Calculated properties

Formula & Space group & Method & Energy of formation [eV/atom] \\
\hline
tetragonal Cd(BH4)2 & P42nm & r2SCAN & -0.03 \\